With optB88-vdW//rev-vdW-DF2, we obtain for the reaction H2O* → OH* + H* on Ir(211) precovered with 9.1 O per nm² (1.09 nm² cell) (remark: not checked against measurements; the layer rearranges into a lower form than its reference; the layer rearranges into a higher form than its reference, and a lower one may exist; the layer has a lower arrangement that the search missed; the search may have missed a lower arrangement of the layer) a surface reaction energy ΔE, each adsorbate in its own cell of 0.78 eV.
With rev-vdW-DF2//r²SCAN+rVV10, we obtain for the reaction H* + H* → H2(g) (recombinative desorption) at facing atoms of two dimer rows (Ge-H and Sn-H) on otherwise clean Ge(001)-2×1 (2.56 nm² cell) (remark: not checked against measurements) an energy of reaction to the separated products of 0.15 eV, a surface reaction energy excluding product desorption of 0.17 eV and a desorption energy of the gaseous product of -0.02 eV.